BaSn2Te3 [Pmc2_1, No. 26], (110)-oriented surface, film 8.2 angstroms in thickness | DFT-HSE06 | theoretical band gap 1.50 eV
HfPd2Au6 [C2/m, No. 12], (100)-oriented surface, film 11.7 angstroms in thickness | DFT-HSE06 | theoretical band gap 0.00 eV
InGa5Se5S [Cm, No. 8] | r2SCAN-L | theoretical band gap 1.23 eV
Ca6NiSb2 [P-62m, No. 189], (10-10)-oriented surface, film 7.1 angstroms in thickness | DFT-PBEsol | theoretical band gap 0.00 eV
CoSe2 [P-3m1], sheet, 2 layers | DFT (LDA) | theoretical band gap 0.00 eV [observed: bulk CoSe2 (pyrite, Pa-3): band gap = 0 eV (a metal, no gap)]
Au5Cu [P-62m, No. 189], (10-10)-oriented surface, film 8.5 angstroms in thickness | HSEsol | theoretical band gap 0.00 eV
Sr2Sb2Te [I4/mmm, No. 139], (100)-oriented surface, film 6.4 angstroms in thickness | r2SCAN+SOC | theoretical band gap 0.00 eV
HfGeO4 [P21212], (010) surface, 10.0 Å film | sX-LDA | theoretical band gap 4.51 eV